Simulation summary

Compound  Symmetry  Theory  Result
orthorhombic Au2 Ga1 Pd3  Cmmm, #65  DFT-r2SCAN  D(E_F) with spin-orbit interaction 0.26 per eV per atom
tetragonal Ru2 Ta2 Y1  I4/mmm, #139  DFT-r2SCAN  D(E_F) with spin-orbit interaction 0.62 per eV per atom; SOC-corrected cohesive energy 6.59 eV atom⁻¹
Ba3AuIn  Fmmm  DFT-r2SCAN  D(E_F) with spin-orbit interaction 0.79 per eV per atom
Ca5PtAu2  Pbam  DFT-r2SCAN  D(E_F) with spin-orbit interaction 0.49 per eV per atom
tetragonal Au1 Sn4 Sr2 Zn3  P-4m2, #115  DFT-r2SCAN  D(E_F) with spin-orbit interaction 0.28 per eV per atom
Ca2Pd3Sn5  Cmc21  DFT-r2SCAN  D(E_F) with spin-orbit interaction 0.29 per eV per atom
tetragonal Au1 Cd3 Mg2 Sc2  P-4m2, #115  DFT-r2SCAN  D(E_F) with spin-orbit interaction 0.34 per eV per atom
trigonal Cl9 Li1 Mn2 Tl3  P-3m1, #164  r2SCAN+U  D(E_F) with spin-orbit interaction 0.14 per eV per atom
rhombohedral Cu1 Ir2 Sn4  R-3m, #166  DFT-r2SCAN  D(E_F) with spin-orbit interaction 0.38 per eV per atom
cubic In2 Ir1 Rh1  Fm-3m, #225  DFT-r2SCAN  D(E_F) with spin-orbit interaction 0.57 per eV per atom
orthorhombic B4 Pu1 W1  Pbam, #55  DFT-r2SCAN  D(E_F) with spin-orbit interaction 0.44 per eV per atom
orthorhombic Ga3 Ta1 V4  Immm, #71  DFT-r2SCAN  D(E_F) with spin-orbit interaction 0.54 per eV per atom
monoclinic Pu1 S6 Y5  C2/m, #12  DFT-r2SCAN  D(E_F) with spin-orbit interaction 0.51 per eV per atom
tetragonal Ba1 Sb1 Sr1  P4/nmm, #129  r2SCAN+rVV10  D(E_F) with spin-orbit interaction 0.10 per eV per atom
Cu2GeTe2Se  Imm2  r2SCAN+rVV10  D(E_F) with spin-orbit interaction 0.18 per eV per atom
orthorhombic Ir2 La3 Pd2 Si4  Immm, #71  DFT-r2SCAN  D(E_F) with spin-orbit interaction 0.61 per eV per atom
tetragonal Bi1 Ga2 Ge1  I-42d, #122  r2SCAN+rVV10  D(E_F) with spin-orbit interaction 0.41 per eV per atom
hexagonal Nb4 Sc1 Te8  P63/mmc, #194  r2SCAN+rVV10  D(E_F) with spin-orbit interaction 0.40 per eV per atom
orthorhombic Ga1 Mg1 S4 Sn1  Imma, #74  DFT-r2SCAN  D(E_F) with spin-orbit interaction 0.24 per eV per atom
monoclinic Li1 O5 Pa2  C2/c, #15  DFT-r2SCAN  D(E_F) with spin-orbit interaction 0.50 per eV per atom
Ca3Rh9Sn3Si2  P-62m  DFT-r2SCAN  D(E_F) with spin-orbit interaction 0.36 per eV per atom
hexagonal Cu6 Ga1 Sn1  P-6m2, #187  DFT-r2SCAN  D(E_F) with spin-orbit interaction 0.30 per eV per atom
hexagonal Mn4 Sb3 Sn1  P-6m2, #187  DFT-r2SCAN  D(E_F) with spin-orbit interaction 0.37 per eV per atom
trigonal Cu1 Ga1 Te2  P3m1, #156  r2SCAN+rVV10  D(E_F) with spin-orbit interaction 0.18 per eV per atom